Calculated properties

compound, space group, system, method, remark, result
2H-aluminum nitride, -, "yttrium substitutional on aluminum complexed with an aluminum vacancy, overall spin moment 1 μB when the defect charge is -2, 0 μB when it is -3, metastable arrangement when it is -2", DFT (r2SCAN), -, mass-weighted displacement ΔQ between charge states -2 and -3 2.72 amu^½ Å; maximum atomic displacement between charge states -2 and -3 0.46 Å
InGaZnO4 in the amorphous state, -, "In atom (neighbours O at 2.06, 2.08, 2.16, 2.28 and 2.38 Å; H at 2.35 Å; nearest metal Zn at 3.18 Å; 2.35 Å from the defect) at interstitial H (charge 0; as H on metal; nearest metals Zn at 1.7 Å, Zn at 1.8 Å, In at 2.4 Å, Zn at 2.5 Å and In at 3.2 Å)", HSE06 on r2SCAN geometries, a learned potential made the glass; this form is never the stable one in HSE06, s-orbital spin population in the atom's PAW sphere -0.006 electrons; p spin population ρp inside the atom's PAW sphere -0.006 electrons; d contribution to the atomic spin moment inside the PAW sphere 0.000 electrons
reaction [Ru(C6H5O7)(H2O)3](aq) ⇌ [Ru(C6H5O7)(OH)(H2O)2]⁻(aq) + H⁺(aq), -, "ligand, in any protonation state: citrate", PBE0-D3(BJ)/SMD//B3LYP-D4 with no outer waters and a literature proton hydration energy, the same calculation in ωB97M-V/SMD missed its lab check; the method's mean absolute error on like measurements is 4.1 log units, pKa value at 25 °C 5.5
bixbyite In2O3, Ia-3, "vacancy of In, charge 0, spin 1/2, on the In site with 6 O at a mean 2.19 Å, about C2 symmetry, nucleus: O with 1 O at 1.31 Å and 1 In at 2.47 Å, with the most spin, mean of 2 alike", DD-PBE0 on HSE06 geometries, -, ¹⁷O Fermi contact term -46.5 MHz; A_dip(¹⁷O) (A∥ = A_iso + 2A_dip) -83.8 MHz; site spin magnetisation (Voronoi-cell integration) 0.479 electrons
the aqueous cleavage of the P-O bond of PO(OH)2-OPO(OH)2 (a cluster model of phosphosilicate glass) by acid hydrolysis with H3O⁺, -, "3 further explicit waters, etchant at 1 mol/L, associative path", ωB97M-V/SMD//B3LYP-D4, "this method missed its lab check; the change with temperature is unreliable; probably too high, as the hydronium must stay beside the bond", "ΔG‡(80 °C, largest rise from reactants or any earlier minimum) 87.1 kJ/mol; per-bond log10 TST rate (rate in s⁻¹) for 1 M etchant at T = 80 °C 0.0; ΔG‡(160 °C, largest rise from reactants or any earlier minimum) 103.6 kJ/mol; per-bond log10 TST rate (rate in s⁻¹) for 1 M etchant at T = 160 °C 0.5"
the aqueous reaction Si(OH)2(CH3)(NHSiH3) + HF → SiF(OH)2(CH3) + SiH3(NH2), -, "undissociated molecules at 1 mol/L in pure water, no explicit solvent", LC-ωPBE-D3(BJ)/SMD//B3LYP-D4, checked against only a few measurements; the continuum hydrates HF too weakly, ΔG_rxn at 25 °C -72.3 kJ/mol
bare Ru(0001), -, "reaction [C6H5N]H* + SiH(NMe2)3 → [C6H5N]SiH(NMe2)2* + HNMe2 (SiH(NMe2)3 = tris(dimethylamino)silane) at a full inhibitor layer of aniline (bound by aniline → C6H6N* + ½ H2; 1.9 per nm²), 1.57 nm² cell", optB88-vdW//r2SCAN+rVV10, not checked against measurements; other bonds change too, "ΔE, separated reactants → adsorbed products -1.94 eV; overall energy change of reaction from isolated reactants to isolated products -1.43 eV"
gas-phase reaction BH3 + NH3 → BH2(NH2) + H2, -, -, r2SCAN-D4//PBE0-D3(BJ), not checked against measurements; the barrier from the reactants' complex may be much higher, "ΔH^‡ at 298 K for one step, referenced to isolated reactants 8.2 kJ/mol"
gas-phase DEA reaction VOF2 + e⁻ → VOF⁻ + F, -, -, B2GP-PLYP-D3(BJ)//ωB97X-D3(BJ), not checked against measurements, thermochemical threshold Eth(0 K) 4.24 eV
amorphous 10:1:1 indium-gallium-zinc oxide, -, "O atom (bonded to 4 In; 3.44 Å from the defect) at interstitial H (charge -1; as a hydroxyl; nearest metals Zn at 2.5 Å, In at 2.6 Å, In at 2.7 Å, In at 3.4 Å and In at 3.6 Å)", HSE06 on r2SCAN geometries, "such values missed their lab check; a learned potential made the glass; it may ionize in a larger cell; metals trap two of the electrons, and in HSE06 such forms are almost never as stable as charge +1; includes a lasting rearrangement of the glass", ¹⁷O quadrupole coupling constant (C_Q) -1.44 MHz
cubic strontium titanate, "Pm-3m, #221", molybdenum interstitial, DD-RSH-CAM, a lower state may be missing; less sure for a partly filled d or f shell; this method missed its lab check, (5+/4+) transition level above the valence band 2.37 eV; (5+/4+) transition level below the conduction band 1.90 eV; (4+/2+) transition level above the valence band 2.99 eV; (4+/2+) transition level below the conduction band 1.28 eV; (2+/1+) double donor level above the valence band 3.52 eV; (2+/1+) double donor level below the conduction band 0.75 eV
unsupported 5-cation-layer (111) slab cleaved from ferroelectric o-HfO2 (Pca21), -, "polar axis: c, substitution: 3 O → 2 N, substitutions per face per cell: 1, cell area: 45 Å²", r2SCAN on r2SCAN+rVV10 geometries, not checked against measurements, "E_rel of the parent crystal (reference: bulk monoclinic P21/c) 61.7 meV per cation; difference in vacuum energy level, positively poled face minus negatively poled face -0.76 eV"
isolated Rb⁰–Te⁰ atom pair, -, "lowest-energy state found, separate α and β spatial orbitals", scalar-relativistic r2SCAN, -, number of spin-up minus spin-down electrons with the atoms 1.3 Å apart 1; number of spin-up minus spin-down electrons with the atoms 1.4 Å apart 1; number of spin-up minus spin-down electrons with the atoms 1.5 Å apart 1; number of spin-up minus spin-down electrons with the atoms 1.6 Å apart 1; number of spin-up minus spin-down electrons with the atoms 1.8 Å apart 1; number of spin-up minus spin-down electrons with the atoms 2 Å apart 1
"ZrO2, polar orthorhombic phase (Pca21)", -, "(111) film, +3% biaxial strain, homogeneous switching via Pbcm with O crossing the cation planes", r2SCAN+rVV10, not checked against measurements, polarization switching barrier 162.8 meV per formula unit; switched charge density along c divided by two (Ps) 74.7 μC cm⁻²; out-of-plane Ps 42.1 μC cm⁻²
gas-phase reaction BiH2(NHMe) → BiH + MeNH2, -, -, PBE0-D3(BJ), not checked against measurements; spin-orbit coupling is treated only roughly, "reaction enthalpy ΔHr at T = 298 K -18.7 kJ/mol; ΔrS(298 K, 1 bar) 129 J/(mol K)"
ReO3Me adsorbed on α-cristobalite SiO2(101) with 4.9 single silanols per nm², -, associative (non-dissociative) adsorption at 0.61 nm⁻², r2SCAN+rVV10, -, shortest Re_ads–O_surf bond distance 2.81 Å; shortest donor-H-to-acceptor distance in O-H···O hydrogen bonds from the surface 1.88 Å; largest change in Re-O bond length on adsorption 0.026 Å; largest change in C-H bond length on adsorption -0.004 Å; largest change in Re-C bond length on adsorption 0.003 Å
"tetragonal (P42/nmc) phase of HfO2 doped with Fe on 18.8% of cation sites, with 4.69% of the O sites vacant for charge compensation", -, "fully relaxed Hf26Fe6O61 supercell, one special quasi-random structure", hybrid DFT (HSE06), "not checked against measurements; the tetragonal cell is distorted, and is tetragonal only on average", "short lattice constant of the pseudocubic cell 5.030 Å; pseudocubic lattice parameter bpc, with apc ≤ bpc ≤ cpc 5.075 Å; longest pseudocubic axis 5.136 Å"
gaseous Mo(MeCp)(NO), -, name: (methylcyclopentadienyl)(nitrosyl)molybdenum, r2SCAN-D4//ωB97X-D3(BJ), a ground state's spin is unsure, "singlet–triplet splitting ΔEST (singlet minus triplet, no ZPE) 0.08 eV; electronic energy of the quintet relative to the triplet 0.45 eV"
the gas-phase dissociation SiFBrI → SiFBr + I, -, -, ωB97M-V//ωB97X-D3(BJ), not checked against measurements, 0 K bond dissociation energy 1.10 eV
gas-phase dissociation HfCp(NH2)3⁻ → Hf(NH2)3⁻ + Cp, -, -, ωB97M-V//ωB97X-D3(BJ), not checked against measurements; the ion is at best metastable, fragmentation energy at 0 K 3.37 eV
isolated O⁰–Cd⁰ atom pair, -, "lowest-energy state found, zero impact parameter, as a function of c.m. collision energy", scalar-relativistic CCSD(T), not checked against measurements, turning-point distance for a collision energy of 1 eV 1.589 Å; turning-point distance for a collision energy of 3 eV 1.492 Å; turning-point distance for a collision energy of 10 eV 1.324 Å; turning-point distance for a collision energy of 30 eV 1.124 Å; turning-point distance for a collision energy of 100 eV 0.878 Å; turning-point distance for a collision energy of 300 eV 0.663 Å
(100) titanium disilicide surface, "Fddd, #70", "C54 crystal indexed with b < a < c, cleaved between atomic layers separated by 0.62 Å, 16.5 Å slab ending in Si at top and bottom, after relaxation in the 1×1 cell, Si atom 1.39 Å deeper than the outermost atom", DFT (r2SCAN), r2SCAN probably overstates the clean faces' magnetism, z − z_bulk (z along the outward surface normal) -0.11 Å; in-plane displacement from the bulk position 0.06 Å; q_Bader -0.67 e; minimum Si-Si distance 2.392 Å; site-resolved magnetic moment 0.00 μ_B
zinc-blende Si0.5Ge0.5, -, "hydrogen interstitial complexed with the oxygen interstitial, an ordered alloy, charge -1, Cs symmetry, atom: the defect's H, with 1 Si as neighbours", DFT (r2SCAN), -, on-site IFC along the stiffest principal axis (rest of the lattice fixed) 8.31 eV/Å²; second-largest eigenvalue of the single-atom Hessian (all other atoms frozen) 3.06 eV/Å²; self-force constant along the softest principal axis with the rest of the lattice frozen 2.24 eV/Å²; harmonic ZPE(H) − ZPE(D) 57 meV
gas-phase reaction NbF5 → NbF4 + F, -, -, CCSD(T)//PBE0-D3(BJ), not checked against measurements, bond dissociation energy at 298 K (as an enthalpy) 511.8 kJ/mol
gaseous PF2⁺, -, "singlet, cation of: phosphorus difluoride", ωB97X-D3(BJ), -, E_ZPE 0.156 eV
"fluorinated α-Al2O3(0001), with 15.3 F per nm²", -, "ligand transfer F* + CCl4 → Cl* + CFCl3, which hands Cl to a top Al atom (originally bonded to 3 O and 3 F), 1.37 nm² cell", rev-vdW-DF2//r2SCAN+rVV10, r2SCAN+rVV10 missed its lab check on barriers; a lower path may exist; a surface atom is also pulled from its site, barrier height measured from the adsorbed state 2.51 eV; transition-state energy relative to the separated reactants 2.26 eV
amorphous 1:3:6 indium-gallium-zinc oxide, -, "O atom (bonded to 1 In, 1 Ga and 2 Zn; 3.04 Å from the defect) at interstitial H (charge -1; as H on metal; nearest metals Zn at 1.7 Å, Zn at 1.7 Å, Ga at 2.6 Å, Zn at 2.7 Å and Ga at 3.0 Å)", DFT (r2SCAN), "not checked against measurements; a learned potential made the glass; usually not the lowest form at this charge; without the cell's charged background, about 0.2 eV higher per unit of positive charge; with the core hole its sign may differ", "O 1s binding energy shift without final-state effects, relative to the O average in the defect-free film 0.12 eV; initial-state O 1s core-level binding energy shift relative to the same atom in the defect-free structure -0.20 eV"
copper, "Fm-3m, #225", "H adatom on the (111) surface, H in an hcp site at the close-packed B-type step (triangular microfacet) of unreconstructed vicinal (332), coordinated to 1 step-edge Cu and 2 terrace Cu, terrace width 11.7 Å, one H per 7.6 Å of step", r2SCAN+rVV10 on rescaled PBEsol geometries, not checked against measurements; sensitive to the k-mesh, energy relative to the most stable terrace site -0.03 eV
Si dangling bond back-bonded to two N and one O near the Si4O5N2/Si(001) interface, -, "4.1 Å into the amorphous Si4O5N2 from interface 1, total charge 0, reaction: Si• + HF → Si-F + H", LC-ωPBE, one path at one site in one model; not checked against measurements, "forward barrier height 2.05 eV; Ea,rev 1.74 eV; reaction energy ΔEr (EFS − EIS) 0.31 eV"
amorphous In-Ga-Zn oxide (In:Ga:Zn = 5:1:3), -, "O atom (bonded to 3 In and 1 Zn; 2.78 Å from the defect) at an O vacancy holding one H (charge +1; as H on metal; the missing O was bonded to 3 In and 1 Zn; nearest metals In at 2.0 Å, In at 2.4 Å, In at 2.5 Å, Zn at 2.9 Å and In at 3.4 Å)", DFT (r2SCAN), "not checked against measurements; a learned potential made the glass; the structure isn't a minimum in HSE06; without the cell's charged background, about 0.2 eV higher per unit of positive charge; with the core hole its sign may differ", "O 1s binding energy shift without final-state effects, relative to the O average in the defect-free film -0.03 eV; initial-state O 1s core-level binding energy shift relative to the same atom in the defect-free structure 0.08 eV"
NaAuGe, Imm2, "r2SCAN structure, axes a < b < c", LAK + Boltzmann transport with a constant mean free path, not checked against measurements, "transverse orbital magnetoresistance Δρ/ρ at Bλ = 100 T nm (averaged over three axes) 0.70 %; transverse orbital magnetoresistance Δρ/ρ at Bλ = 1000 T nm (averaged over three axes) 27 %; relative resistivity change from orbital motion in a longitudinal magnetic field, averaged over three axes at Bℓ = 100 T nm 0.46 %; relative resistivity change from orbital motion in a longitudinal magnetic field, averaged over three axes at Bℓ = 1000 T nm 16 %"
oxidation of the Ge–Ge bond in the germanium cluster model GeHF2–GeH3 by peracetic acid in aqueous solution, -, "reactants plus 3 explicit H2O, etchant conc. 1 M, multistep oxidative route", LC-ωPBE-D3(BJ)/SMD//B3LYP-D4, this method missed its lab check; ωB97M-V's barriers for Ge and SiGe are far above those from measured etch rates, "ΔG‡(25 °C, largest rise from reactants or any earlier minimum) 137.4 kJ/mol; per-bond log10 TST rate (rate in s⁻¹) for 1 M etchant at T = 25 °C -11.3"